SG4 gives InAl3P2SbAs (Amm2) (remark: without LO-TO splitting) an ω_max(Γ) of 394 1/cm.

r²SCAN gives Au2HgGeTe4 (I-42m) (remark: without LO-TO splitting) an ω_max(Γ) of 206 1/cm.

PET-OMat-S (machine-learned potential) predicts that YScCu2Te4 (P2/m) (remark: without LO-TO splitting) has an ω_max(Γ) of 210 1/cm.

PBEsol predicts that Nb2PtPd (P4/mmm) (remark: without LO-TO splitting) has an ω_max(Γ) of 245 1/cm.

HSE06 predicts that Sn3Pb2Si3 (Amm2) (remark: without LO-TO splitting) has an ω_max(Γ) of 395 1/cm.

PBEsol gives TaRuIrCo (Pmmm) (remark: without LO-TO splitting) an ω_max(Γ) of 213 1/cm.

PBEsol gives CaAgGa2Ge (I4mm) (remark: without LO-TO splitting) an ω_max(Γ) of 226 1/cm.

HSE06+D3(BJ) gives IF3 (Cmc21) (at 2 GPa) (remark: without LO-TO splitting) an ω_max(Γ) of 639 1/cm.